{"formula": "Sc₂Ge₂S₅", "sg": "P-3m1, trigonal", "xc": "LDA", "remark": "without LO-TO splitting", "top optical phonon [cm⁻¹]": 363}